monoclinic KGdPdO$_3$ (C2/m, No. 12) was studied in DFT (r2SCAN), where its computed largest energy gap near the Fermi level equals 0.994 eV and its computed electronic gap between occupied and empty levels equals 0.994 eV.
Within hybrid DFT (HSE06), the Rb$_{\mathrm{Cs}}$ defect in tetragonal Cs$_2$HgF$_4$ (I4/mmm, No. 139) (doped with 25% rubidium) is found to have a computed largest energy gap near the Fermi level of 3.762 eV and a computed electronic gap between occupied and empty levels of 3.762 eV.
Within B3PW91, the Mn$_{\mathrm{Sb}}$ defect (5-fold site) in orthorhombic antimony sulfide (on 1 of 16 sublattice sites) (remark: doubtful) is found to have a computed largest energy gap near the Fermi level of 1.198 eV. In the lab, undoped Sb2S3 (Pnma) shows a band gap of 1.78 eV (direct).
trigonal La$_3$Y$_2$LuO$_9$ (P3m1, No. 156) was studied in hybrid DFT (HSE06), where its computed largest energy gap near the Fermi level equals 3.131 eV and its computed electronic gap between occupied and empty levels equals 3.131 eV.
Within PBEsol+D3, the Cu$_{\mathrm{Zn}}$ defect (site 1 of 5) in triclinic HgZn$_5$Se$_6$ (P1, No. 1) (on 1 of 20 sublattice sites) is found to have a computed largest energy gap near the Fermi level of 0.767 eV and a computed electronic gap between occupied and empty levels of 0.000 eV.
Within vdW-DF2, Se substituting for In in In2Si2O7 (C2/m) (1 in 6) is found to have a computed largest energy gap near the Fermi level of 1.294 eV and a computed electronic gap between occupied and empty levels of 0.376 eV.
The F$_{\mathrm{N}}$ defect in pyrite-type GeN$_2$ (Pa$\bar{3}$, No. 205) (on 1 of 16 sublattice sites) was studied in r2SCAN-L, where its computed largest energy gap near the Fermi level equals 2.341 eV and its computed electronic gap between occupied and empty levels equals 2.341 eV.
tetragonal copper aluminum telluride (I$\bar{4}$2d, No. 122) was studied in hybrid DFT (HSE06), where its computed largest energy gap near the Fermi level equals 2.274 eV and its computed electronic gap between occupied and empty levels equals 2.274 eV. Measurements on CuAlTe2 (I-42d) find a band gap of 2.06 eV (chalcopyrite, 300 K).